First-principles data

one Mo atom on free-standing monolayer h-BN with a V_B + 3 O complex (single B vacancy, 3 rim atoms replaced by O) by RPBE on r2SCAN+rVV10 geometries (remark: not checked against measurements; assumes that the spin changes freely) => energy barrier for passing through the monolayer from the landing site 2.94 eV
Sr single atom + V_S(top) + V_S(bottom), nearest pair, in free-standing 1T-SnS2 monolayer by HSE06+rVV10 on r2SCAN+rVV10 geometries (remark: not checked against measurements; may not be converged; a trap on the path costs more to leave) => energy barrier for passing through the monolayer from the landing site 2.26 eV
one Ir atom on a suspended 1H-MoS2 monolayer having a single upper-face S vacancy, with 6% biaxial tensile strain by rev-vdW-DF2 on r2SCAN+rVV10 geometries (remark: not checked against measurements) => Ea for penetration of the sheet from above, from the landing site 1.44 eV, through-layer migration barrier for an atom landing on the lower face, relative to its landing site 0.89 eV
one Ru atom on free-standing graphene with a 555-777 divacancy by r2SCAN+rVV10 (remark: not checked against measurements) => energy barrier for passing through the monolayer from the landing site 3.05 eV
lone Pd atom on a substrate-free pristine 1T-ZrS2 single layer by HSE06+rVV10 on r2SCAN+rVV10 geometries (remark: not checked against measurements; may not be converged) => energy barrier for passing through the monolayer from the landing site 2.78 eV
one Ti atom on a perfect GaSe monolayer without a substrate by HSE06+rVV10 on r2SCAN+rVV10 geometries (remark: not checked against measurements; a trap on the path costs more to leave; the highest hop lies on one face, not in the crossing; this method shows no barrier at that structure) => energy barrier for passing through the monolayer from the landing site -0.01 eV
lone Ti atom on a substrate-free pristine 1T-TiS2 single layer by r2SCAN+rVV10 (remark: not checked against measurements) => energy barrier for passing through the monolayer from the landing site 1.90 eV
isolated Sn atom on substrate-free 1H-MoSe2 single layer with two side-by-side through-thickness Se divacancies by HSE06+rVV10 on r2SCAN+rVV10 geometries (remark: not checked against measurements; leaving the opening costs more) => energy barrier for passing through the monolayer from the landing site 1.32 eV
single Pb atom on freestanding graphene containing a 21.8° tilt grain boundary composed of 5-7 rings by HSE06+rVV10 on r2SCAN+rVV10 geometries (remark: not checked against measurements; assumes that the spin changes freely) => energy barrier for passing through the monolayer from the landing site 10.18 eV
K single atom + V_S(top) + V_S(bottom), nearest pair, in free-standing 1T-TiS2 monolayer by r2SCAN+rVV10 (remark: not checked against measurements; the empty opening is metastable) => energy barrier for passing through the monolayer from the landing site 2.40 eV
single Ru atom on unsupported 1H-phase MoS2 monolayer with a Mo vacancy and three of the S atoms bonded to it also missing, cut from the upper face by HSE06+rVV10 on r2SCAN+rVV10 geometries (remark: not checked against measurements; assumes that the spin changes freely; leaving the opening costs more) => Ea for penetration of the sheet from above, from the landing site 0.76 eV
one Na atom on ideal, vacancy-free freestanding monolayer graphene by r2SCAN+rVV10 (remark: not checked against measurements) => energy barrier for passing through the monolayer from the landing site 13.24 eV
one Pb atom on a substrate-free 1H-WS2 single layer with an isolated S vacancy in the upper atomic plane of S by RPBE on r2SCAN+rVV10 geometries (remark: not checked against measurements; assumes that the spin changes freely) => Ea for penetration of the sheet from above, from the landing site 8.64 eV, through-layer migration barrier for an atom landing on the lower face, relative to its landing site 7.10 eV
Mg single atom + V_S(top) in free-standing 1T-ZrS2 monolayer by HSE06+rVV10 on r2SCAN+rVV10 geometries (remark: not checked against measurements) => Ea for penetration of the sheet from above, from the landing site 2.20 eV, through-layer migration barrier for an atom landing on the lower face, relative to its landing site 1.82 eV
single strontium atom on free-standing graphene with a divacancy whose 4 rim carbons each carry one H by rev-vdW-DF2 on r2SCAN+rVV10 geometries (remark: not checked against measurements) => energy barrier for passing through the monolayer from the landing site 3.28 eV, ΔE‡ for passage through the sheet from the most stable site 3.29 eV
one Mo atom on suspended single-layer 1H-MoSe2 with two vertically aligned Se vacancies, one per face by HSE06+rVV10 on r2SCAN+rVV10 geometries (remark: not checked against measurements; leaving the opening costs more) => energy barrier for passing through the monolayer from the landing site 1.62 eV
Re single atom + V_Se(top) in free-standing 1T-PtSe2 monolayer by rev-vdW-DF2 on r2SCAN+rVV10 geometries (remark: not checked against measurements; from below, a trap on the path costs more to leave) => Ea for penetration of the sheet from above, from the landing site 1.58 eV, through-layer migration barrier for an atom landing on the lower face, relative to its landing site 1.28 eV
lone Bi atom on a substrate-free pristine 1T-HfSe2 single layer by HSE06+rVV10 on r2SCAN+rVV10 geometries (remark: not checked against measurements; may not be converged; assumes that the spin changes freely) => energy barrier for passing through the monolayer from the landing site 3.07 eV
one Pt atom on suspended graphene with a V2 defect whose 4 dangling-bond atoms are exchanged alternately for N and O by rev-vdW-DF2 on r2SCAN+rVV10 geometries (remark: not checked against measurements; a trap on the path costs more to leave; leaving the opening costs more; this method shows no barrier at that structure) => energy barrier for passing through the monolayer from the landing site -0.12 eV
single N atom on a pristine freestanding h-BN monolayer by HSE06-D3(BJ) on r2SCAN+rVV10 geometries (remark: r2SCAN+rVV10 missed the one such barrier measured; bonds of the sheet break open; the atom probably desorbs more easily than it passes; changing places with one of the sheet's atoms may be far easier; changing places with one of the sheet's atoms is probably far easier; partly strain, at r2SCAN+rVV10's lattice constant) => energy barrier for passing through the sheet from the landing site 2.62 eV
one Ru atom on free-standing monolayer h-BN with a single B vacancy by RPBE on r2SCAN+rVV10 geometries (remark: not checked against measurements; leaving the opening costs more) => energy barrier for passing through the monolayer from the landing site 2.18 eV
single Na atom on free-standing monolayer 1H-MoSe2 with a single Mo vacancy by HSE06+rVV10 on r2SCAN+rVV10 geometries (remark: not checked against measurements; leaving the opening costs more) => energy barrier for passing through the monolayer from the landing site 0.69 eV, ΔE‡ for passage through the sheet from the most stable site 0.97 eV
one Re atom on free-standing monolayer h-BN with a single B vacancy by HSE06+rVV10 on r2SCAN+rVV10 geometries (remark: not checked against measurements; leaving the opening costs more) => energy barrier for passing through the monolayer from the landing site 1.15 eV
one Pt atom on a substrate-free 1H-MoTe2 single layer with an isolated Te vacancy in the upper atomic plane of Te by RPBE on r2SCAN+rVV10 geometries (remark: not checked against measurements; from below, a trap on the path costs more to leave) => Ea for penetration of the sheet from above, from the landing site 3.14 eV, through-layer migration barrier for an atom landing on the lower face, relative to its landing site 0.64 eV
Ag single atom on a free-standing 1H-MoS2 monolayer with a single O-for-S substitution in the top S layer by HSE06+rVV10 on r2SCAN+rVV10 geometries (remark: not checked against measurements) => Ea for penetration of the sheet from above, from the landing site 5.78 eV, through-layer migration barrier for an atom landing on the lower face, relative to its landing site 5.71 eV
one Ir atom on a substrate-free 1H-TaS2 single layer with an isolated S vacancy in the upper atomic plane of S by rev-vdW-DF2 (remark: not checked against measurements; from below, a trap on the path costs more to leave) => Ea for penetration of the sheet from above, from the landing site 2.47 eV, through-layer migration barrier for an atom landing on the lower face, relative to its landing site 1.04 eV
one W atom on free-standing graphene with a Stone-Wales defect by r2SCAN+rVV10 (remark: not checked against measurements) => energy barrier for passing through the monolayer from the landing site 3.03 eV
lone manganese (Mn) atom on free-standing monolayer h-BN with an isolated B vacancy, lattice stretched 2% in both in-plane directions by r2SCAN+rVV10 (remark: not checked against measurements) => energy barrier for passing through the monolayer from the landing site 0.47 eV
one Mo atom on a substrate-free 1H-WS2 single layer with an isolated S vacancy in the upper atomic plane of S by RPBE on r2SCAN+rVV10 geometries (remark: not checked against measurements; from below, a trap on the path costs more to leave; assumes that the spin changes freely) => Ea for penetration of the sheet from above, from the landing site 5.00 eV, through-layer migration barrier for an atom landing on the lower face, relative to its landing site 2.61 eV
Fe single atom on a free-standing 1H-WS2 monolayer with a single O-for-S substitution in the top S layer by RPBE on r2SCAN+rVV10 geometries (remark: not checked against measurements; assumes that the spin changes freely) => Ea for penetration of the sheet from above, from the landing site 3.22 eV, through-layer migration barrier for an atom landing on the lower face, relative to its landing site 3.64 eV
Zr adatom on free-standing graphene with a H-passivated six-atom pore (one ring missing), one H on each of the 6 rim atoms by RPBE on r2SCAN+rVV10 geometries (remark: not checked against measurements) => energy barrier for passing through the monolayer from the landing site 0.90 eV
single Mn atom on unsupported 1H-phase MoSe2 monolayer with a Mo vacancy and three of the Se atoms bonded to it also missing, cut from the upper face by r2SCAN+rVV10 (remark: not checked against measurements; the top is a crossing of two electronic states; assumes that the spin changes freely; leaving the opening costs more) => Ea for penetration of the sheet from above, from the landing site 0.09 eV, through-layer migration barrier for an atom landing on the lower face, relative to its landing site 0.02 eV